We ran r2SCAN+rVV10//rev-vdW-DF2 on Ru(cyclo[CCH2CH2CHCHCH2CH2CH]) adsorbed on Ru(0001) (remark: the same calculation in rev-vdW-DF2 missed its lab check) and found that its formation energy relative to Ru(s), CH₄(g) and H₂(g) is 8.17 eV.
When an O atom (bonded to 1 In, 1 Ga and 2 Zn; 3.35 Å from the defect) at an O vacancy (charge 0; the missing O was bonded to 1 In, 2 Ga and 1 Zn; nearest metals Ga at 1.5 Å, Zn at 1.7 Å, Ga at 2.4 Å, In at 2.5 Å and In at 3.5 Å) in a-InGaZnO₄ cooled at a rate of 270 × 10¹² K/s is calculated with r²SCAN (remark: not checked against measurements; a learned potential made the glass; with the core hole its sign may differ), the O 1s BE shift (initial state only) vs. mean O BE of the defect-free film is -0.01 eV and the O 1s BE shift (initial state only, same atom, defective minus pristine) is -0.16 eV.
We ran ωB97M-V/SMD//B3LYP-D4 with no outer waters on the aqueous species Co(NH₃)₅(OH)²⁺ (singlet state, octahedral geometry) and found that its HOMO energy level (E_HOMO) is -9.996 eV, its LUMO eigenvalue (state may have diffuse character) is 0.662 eV, its solvation energy ΔE_solv in implicit solvent is -903.9 kJ/mol and its μ about the COM is 9.25 D.
When germanium-doped silicon (Fd-3m) with a substitutional dopant concentration of 7.7×10²⁰ cm⁻³ (1.56 at.%) (periodic charge-neutral doping, pristine r2SCAN lattice constants, SOC not included) is calculated with TASK on r2SCAN geometries (remark: not checked against measurements), the doping-induced valence band edge shift (aligned at the host cores) is 0.009 eV, the VBM spectral weight is 100 %, the proportion of the VBM wavefunction residing on Ge is 2.5 %, the energy shift of the bottom of the conduction band on doping, with the cores of the host atoms lined up is 0.004 eV, the Bloch character retained by the conduction band edge is 99 % and the atom-projected weight of Ge at the conduction band edge EC is 2.0 %.
We ran r²SCAN on substitutional N at the O site in amorphous In₂O₃ (O site, d(O–In) = 2.12, 2.13, 2.26, 2.36 Å in the pristine structure) (remark: a learned potential made the glass; not checked against measurements, and a related check on crystals missed; a single hole may be bound too weakly; one site in one model) and found that its (+/0) CTL below the CBM is 0.26 eV, its (0/−) CTL below the CBM is 0.36 eV, its (+/0) CTL above the VBM is 0.65 eV and its (0/−) CTL above the VBM is 0.56 eV.
When the gas-phase oxidative addition Ru(Me-amd)2(CO) + HCl → RuH(Me-amd)2Cl(CO) (Me-amd: N,N'-dimethylacetamidinate) is calculated with transition-state theory with Eckart tunneling on r2SCAN-D4//ωB97X-D3(BJ) (remark: the same calculation in ωB97M-V missed its lab check on rates; part of the path wasn't followed, so the barrier may be higher; one step's saddle wasn't found in DFT; overstated, as the saddle lies below the reactants; may be far slower at low pressure), the log₁₀ of the rate coefficient in cm³ molecule⁻¹ s⁻¹ at 100 °C in the high-pressure limit is -10.6, the log₁₀ of the rate coefficient in cm³ molecule⁻¹ s⁻¹ at 200 °C in the high-pressure limit is -11.0, the log₁₀ of the rate coefficient in cm³ molecule⁻¹ s⁻¹ at 300 °C in the high-pressure limit is -11.3 and the log₁₀ of the rate coefficient in cm³ molecule⁻¹ s⁻¹ at 400 °C in the high-pressure limit is -11.5.
When interstitial zinc in cubic aluminium arsenide is calculated with HSE, the shortest Zn–As bond length, q = +2 is 2.49 Å and the shortest Zn–Al bond length, q = 0 is 2.55 Å.
When an O atom (bonded to 3 In and 1 Zn; 3.31 Å from the defect) at an O vacancy (charge +2; the missing O was bonded to 4 In; nearest metals In at 2.1 Å, In at 2.4 Å, In at 2.6 Å, In at 2.6 Å and Zn at 3.4 Å) in amorphous 10:1:1 indium-gallium-zinc oxide is calculated with HSE06 on r2SCAN geometries (remark: such values missed their lab check; a learned potential made the glass), the ¹⁷O C_Q is 2.30 MHz.
We ran r²SCAN on Nb at the Σ13 (431)[-111] symmetric tilt grain boundary in bcc Mo (one solute atom per 1.01 nm²) (remark: only its sign was checked against measurements) and found that its Rice-Wang strengthening energy per solute atom (positive = strengthening, negative = embrittling), solute in its most stable site on either fracture surface is 0.12 eV and its Δ(2γ_int), solute at its most stable site on either fracture surface is 0.02 J/m^2.
We ran optB88-vdW//rev-vdW-DF2 on the reaction Mo((CH3)3CN)2(N(CH3)2)2(g) + 4 SiH3Cl(g) → MoSi2(s) + 2 CH3C(CH2)CH3(g) + 2 CH3NCH2(g) + 2 SiCl2(g) + 8 H2(g) + N2(g) (remark: this method missed its lab check, putting depositions too far uphill) and found that its electronic energy of reaction is 5.32 eV, its Gibbs free energy of reaction at 200 °C and 1 bar partial pressure of each gas is -2.07 eV, its Gibbs free energy of reaction at 300 °C and 1 bar partial pressure of each gas is -3.39 eV and its Gibbs free energy of reaction at 400 °C and 1 bar partial pressure of each gas is -4.72 eV.
When the aqueous cleavage of the Si-H bond of SiH-H on an edge of a ten-atom cage cut from silicon and capped with H, as on a (100) face (a cluster model of silicon) by F⁻ (3 extra explicit H2O, [etchant] = 1 M, associative pathway) is calculated with ωB97M-V/SMD//B3LYP-D4 (remark: this method missed its lab check; the change with temperature is unreliable), the activation free energy at 80 °C (largest rise from the reactants or any earlier minimum) is 129.4 kJ/mol and the log10 of the per-bond transition state theory rate in s⁻¹ at 80 °C in 1 M etchant is -6.3.
When the gas-phase ion-pair formation e⁻ + GeCpMe3 → GeMe3⁺ + Cp⁻ + e⁻ is calculated with B2GP-PLYP-D3(BJ)//ωB97X-D3(BJ) (remark: not checked against measurements), the thermodynamic threshold (T = 0 K) is 7.29 eV.
We ran r²SCAN on the Σ67 (337)[1-10] symmetric tilt grain boundary in diamond-cubic Ge (remark: not checked against measurements; a lower structure may exist; may depend on the cell's size) and found that its excess energy of the grain boundary per unit area is 0.560 J/m^2 and its ΔV/A is 0.42 Å.
When the reaction Ir(acac)3* → Ir(CH3C(O)CC(CH3)O)(acac)2* + H* on Ir(111) precovered with 1.2 acac per nm² (1.61 nm² cell, acac: acetylacetonate) is calculated with harmonic transition-state theory on optB88-vdW//rev-vdW-DF2 (remark: the same calculation in rev-vdW-DF2 missed its lab check on clean surfaces' barriers; may be too fast, as any rise to the separated fragments isn't counted), the log10(k1/s⁻¹), forward step, T = 200 °C is 10.9, the log10(k1/s⁻¹), forward step, T = 300 °C is 11.4 and the log10(k1/s⁻¹), forward step, T = 400 °C is 11.7.
When the aqueous cleavage of the Si-Si bond of SiH2(OH)-Si(OH)3 (a cluster model of silicon) by HF (3 further explicit waters, etchant at 1 mol/L, associative path) is calculated with LC-ωPBE-D3(BJ)/SMD//B3LYP-D4 (remark: this method missed its lab check; in ωB97M-V/SMD it lies below a neighboring minimum, so is no barrier from that side), the free energy of the third transition state (3 hydrogen transfers) relative to the isolated reactants at 25 °C is 87.6 kJ/mol.
We ran r²SCAN on In-doped layered hexagonal AlN (8.33% of cation sites, layers held flat) (lattice-matched in plane to wurtzite (0001), biaxially strained by +1%, one SQS supercell (Al₄₄In₄N₄₈)) (remark: not checked against measurements) and found that its ΔE relative to the wurtzite film is 402.6 meV per formula unit.
We ran binary-encounter-Bethe (BEB) theory on Hartree-Fock orbitals with an ωB97M-V threshold on gaseous BH(NH2) (name: amidohydridoboron) (remark: not checked against measurements) and found that its electron-impact total ionization cross section (TICS) at 50 eV is 4.80 Å², its electron-impact total ionization cross section (TICS) at 70 eV is 5.01 Å², its electron-impact total ionization cross section (TICS) at 100 eV is 4.82 Å², its electron-impact total ionization cross section (TICS) at 200 eV is 3.77 Å², its electron-impact total ionization cross section (TICS) at 500 eV is 2.20 Å² and its electron-impact total ionization cross section (TICS) at 1000 eV is 1.33 Å².
When an In atom (bonded to 6 O at 2.09 to 2.28 Å) in amorphous indium gallium oxide with an atomic In:Ga ratio of 3:1 (defect-free quenched configuration #1) is calculated with r²SCAN (remark: such values missed their lab check, which had only other elements; a learned potential made the glass; the sign means little, as η is near 1), the C_Q(¹¹⁵In) is -133 MHz and the quadrupolar asymmetry parameter ηQ is 0.94.
When an O vacancy in amorphous Ga-Zn oxide (Ga:Zn = 2:1) (168-atom sample no. 8) is calculated with HSE06 (relaxed in HSE06) + transition-state theory with r2SCAN prefactors (remark: a learned potential made the glass; not checked against measurements; the highest saddle's energy is only estimated; corrected for the glass's own relaxation), the Arrhenius Ea of defect diffusivity D, charge +2, 100–400 °C is 1.43 eV and the log10 of the diffusion pre-exponential factor D0 in cm²/s, charge state +2, 100 to 400 °C is -2.2.
When interstitial hydrogen next to carbon at the oxygen position in monoclinic hafnium(IV) oxide (P2₁/c) (O sublattice position coordinated by 4 Hf atoms, mean separation 2.20 Å, total spin magnetization 1 μB (charge state -2), 0 μB (charge state -3)) is calculated with HISS (remark: one charge is never the lowest (negative U); the pair isn't bound at some charges; the host also self-traps holes; such barriers missed their lab check, and real ones can be far lower), the Marcus hole-capture barrier, q = -3 is 1.91 eV.
We ran ωB97M-V//ωB97X-D3(BJ) on MoFCl → MoCl + F (gas phase) (remark: not checked against measurements) and found that its bond dissociation energy D_0 is 5.10 eV.
When the reaction SiH3CH3(g) → SiH2CH3* + H* (dissociative adsorption; SiH2CH3 goes to the Si atom and H to the Ga atom) at the two atoms of one dimer (bare Si and bare Ga) on clean Si(001)-2×1 (2.36 nm² cell) is calculated with transition-state theory on rev-vdW-DF2//r2SCAN+rVV10 (remark: r2SCAN+rVV10 missed its lab check on barriers; a lower path may exist), the log10 of the gas-surface reaction rate in s⁻¹ per free site at a reactant gas pressure of 1 Torr and 400 °C is 0.2, the log10 of the gas-surface reaction rate in s⁻¹ per free site at a reactant gas pressure of 1 Torr and 600 °C is 0.8, the log10 of the gas-surface reaction rate in s⁻¹ per free site at a reactant gas pressure of 1 Torr and 800 °C is 1.2, the log10 of the gas-surface reaction rate in s⁻¹ per free site at a reactant gas pressure of 1 Torr and 1000 °C is 1.5, the log10 k (s⁻¹) for barrier crossing from the adsorbed state, 400 °C is 7.4 and the log10 k (s⁻¹) for barrier crossing from the adsorbed state, 600 °C is 8.6.
We ran B3LYP-D4/C-PCM on the second transition state in the aqueous cleavage of the Si-O bond of SiH(OH)2-OSiH3 (a cluster model of hydrogen silsesquioxane) by HF with H3O⁺ (3 further explicit waters, etchant at 1 mol/L, its parts already together, associative path; at this point: H transfer) and found that its Si–O(leaving group) distance is 1.841 Å and its imaginary frequency (absolute value) is 272 1/cm.
We ran optB88-vdW//rev-vdW-DF2 on surface decomposition of RuH₂(PF₃)₃* to RuH(PF₃)₃* + H* on the Al termination of RuAl(100) (remark: this method puts whole depositions too far uphill) and found that its reaction energy relative to isolated adsorbed species, without coadsorbate interactions is -0.87 eV.
We ran r2SCAN + T-matrix and Boltzmann transport on sulfur at the phosphorus position in zinc-blende aluminum monophosphide (defect charge +1, concentration 1e20 cm⁻³, carrier-phonon scattering not included) (remark: this method missed its lab check on dopants that give free carriers; the defect's scattering is probably a little low) and found that its κ_lat(200 K) is 170 W/m·K, its κ_lat(400 K) is 68.8 W/m·K and its κ_lat(600 K) is 42.2 W/m·K.
We ran r2SCAN+rVV10 on the reaction [C4H7O2]* + MoCl5 → Cl* + [C4H7O2]MoCl4* at a full inhibitor layer of butanoic acid (bound by nPrCOOH + OH* → C4H7O2* + H2O; 4.5 per nm²), less one molecule per cell, on a-Al₂O₃ with a surface OH coverage of 7.2 per nm² (1.11 nm² surface unit cell) (remark: an unconfirmed saddle; one patch of a glass that a learned potential made; the reference layer relaxed to a lower form; the slab has a lower form) and found that its r‡(Mo–O) for the reacting atoms is 2.22 Å, its r‡(Cl–Al) for the reacting atoms is 2.29 Å and its r‡(Mo–Cl) for the reacting atoms is 3.56 Å.
When Si3Ge (P-4m2) with P on 12.5% of the Ge sites (1.5×10²¹ cm⁻³) (ordered alloy, periodic array of neutral dopants, at the undoped r2SCAN lattice, no spin-orbit coupling) is calculated with TASK on r2SCAN geometries (remark: not checked against measurements), the EF − EC (rigid-band approximation, undoped host at the same electron concentration) is 0.611 eV and the rigid-band density of states at the Fermi level of the undoped host at the same electron concentration is 6.1e+21 per eV per cm³.
When a surface Zr atom (bonded to 6 O; 1.3 Å below the adsorbate-free surface's top heavy atom) beside the adsorbed product of the step OH* + aniline → NHPh* + H2O on hydroxylated m-ZrO₂(-111) at a bridging OH coverage of 4.5 nm⁻² (adsorption density 0.75 nm⁻²) is calculated with HSE06 ΔSCF on r2SCAN+rVV10 geometries (remark: its lab check passed, but had no case like this; the product may have lower forms; less sure for a transition metal in a compound), the Zr 3d5/2 chemical shift referenced to the substrate's own Zr 3d5/2 line is 0.42 eV.
We ran CCSD(T)//ωB97X-D3(BJ) on the homogeneous gas-phase protolytic reaction between MoO₂I₂ and HCl producing MoO₂ClI and HI (remark: the same calculation in ωB97M-V missed its lab check on activation energies; its basis overbinds saddles with such heavy atoms, so the barrier is probably too low) and found that its Δ‡H at 298 K (singlet PES, referenced to separated reactants) is 57.3 kJ/mol.
We ran RPBE//rev-vdW-DF2 on the decomposition of surface-bound CH₃N(C)CH₂ to surface-bound CH₃N(C)CH and hydrogen adatom on Co(0001) and found that its ETS − EIS, with the adsorbed reactant as initial state is 0.64 eV.
When the gas-phase dissociative electron attachment e⁻ + In(allyl)Me2 → In(allyl)Me + CH3⁻ is calculated with ωB97M-V//ωB97X-D3(BJ) (remark: not checked against measurements), the thermodynamic threshold (T = 0 K) is 2.64 eV.
We ran HSE06 on r2SCAN geometries on an O atom (bonded to 1 In, 1 Ga and 1 Zn; 2.85 Å from the defect) at interstitial H (charge +1; as a hydroxyl; nearest metals Zn at 2.2 Å, Ga at 2.5 Å, In at 2.6 Å, In at 2.9 Å and In at 2.9 Å) in amorphous 3:1:2 indium-gallium-zinc oxide (remark: such values missed their lab check; a learned potential made the glass) and found that its ¹⁷O C_Q is 5.01 MHz.